Computed values

Co2P2TiV (P-4m2) by r²SCAN+rVV10 => magnetic moment 0.2 μB per atom
Ru2PtAl3 (Cmmm), at 4.5 GPa by hybrid DFT (HSE06) => atomic volume 13 A^3/atom
As3Ga2In4Sb3 (P3m1) by DFT (PBEsol) => lowest Γ-point phonon frequency excluding acoustic modes (imaginary reported as negative) 23.88 cm⁻¹
Hf3O8Si (P-43m), on the lattice of Hf3GeO8 by DFT (r2SCAN) => average nearest-neighbor distance 1.903 Å, avg. NN distance at the Si site (4 neighbors) 1.679 Å
C4MoW3 (Cmm2) by DFT (r2SCAN) => electronic density of states near the Fermi level (within about 0.2 eV) 0.158 states/eV per atom
AlGeLa (P6/mmm), on the lattice of LaGaGe by MS2 => electronic density of states near the Fermi level (within about 0.2 eV) 0.274 states/eV per atom
Fr3CsPt2H4 (Amm2), +3% biaxial strain in the (100) plane, other dimensions held by DFT (PBEsol) (remark: without LO-TO splitting) => highest phonon wavenumber at q = 0 (without LO–TO splitting) 1947 cm⁻¹
LiNbSe3 (R3c) by MACE-MPA-0 (machine-learned potential) => max. Γ phonon freq. (computed cell) 279.0 cm⁻¹
O6PbRaTe (P312) by r²SCAN+rVV10 => effective mass of electrons 0.41 mₑ
TiAl3-type Pd3In (I4/mmm), at 5 GPa by DFT (r2SCAN) => ΔV/V -2.843 %
HfNbRuZn (I4/mmm) by optB88-vdW => electronic density of states near the Fermi level (within about 0.2 eV) 0.784 states/eV per atom
KTlI2 (R3m) by DD-r²SCANH => theoretical electronic band gap 4.7 eV